compound	symmetry	system	functional	remark	result
W2CoPt4Cu	P4/mmm	neutral W antisite on the Cu site (W_Cu), 32-atom supercell, referenced to the pure elements	r²SCAN	-	formation energy E_f -1.52 eV
bismuth oxyselenide (Bi2O2Se)	I4/mmm	-	DSH	-	calculated largest energy gap near the Fermi level 1.126 eV; calculated energy gap between occupied and unoccupied states 1.126 eV
Ge2SbSe3	P-1	Al-for-Ge substitution (Al_Ge) (3-fold site), 1-in-12 replacement	rVV10	-	density of states within about 0.4 eV of the Fermi energy 0.242 states/eV per atom
cinnabar-type mercury selenide	P3221	Na-for-Hg substitution (Na_Hg), 1-in-12 replacement	r2SCAN+rVV10	-	energy of substitution -0.75 eV
CrAg8	I4/mmm	-	HSE06	doubtful: it includes the strain energy of another functional's geometry	heat of formation 0.04 eV/atom
La3Ag5Zn6	C2/m	neutral Zn monovacancy (V_Zn) (8-fold site), 28-atom supercell, referenced to the pure elements	PBEsol	-	formation energy E_f 1.24 eV
(100) Ta2Mo surface	P4/nmm	8.0 Å thin film	r²SCAN	-	mean NN distance 2.708 Å; slab thickness between the outermost nuclei 6.200 Å; shortest interatomic distance 2.649 Å
Bi2Se2Te	R3m	sheet, 3 layers	rVV10	doubtful	ionisation energy 4.89 eV
(100) Cd3Zn2S5 surface	C2	4.5 Å thin film	HISS	-	calculated Eg (direct) 3.704 eV
GST124 (GeSb2Te4)	R3m	Ti-for-Ge substitution (Ti_Ge), 1-in-7 replacement	PET-OMat-S (machine-learned potential)	doubtful: it includes the strain energy of another functional's geometry	energy of substitution -0.83 eV
Nb3WTe8	-	sheet	r²SCAN	-	heat of formation -0.39 eV/atom
SrRuOsO6	P312	-	SevenNet-l3i5 (machine-learned potential)	-	wavenumber of the lowest-lying optical phonon at the Brillouin zone centre (negative if imaginary) 109.5 cm⁻¹
TiCoGa2	-	(001) film, about 9 Å thick, orientation given in the ordered crystal's axes, with aluminum in place of the outermost gallium	rMS-RPBEl	-	density of states within about 0.2 eV of the Fermi energy 0.406 states/eV per atom
NiTa2Se6	C2/m	-	PET-OMat-S (machine-learned potential)	doubtful: it includes the strain energy of another functional's geometry	heat of formation -0.66 eV/atom
SrCaZn2O4	Pmn21	-	HSE06	-	calculated bandgap energy 3.84 eV
(11-20) MgVN2 surface	R-3m	4.3 Å thin film	r²SCAN	-	ionisation energy 3.83 eV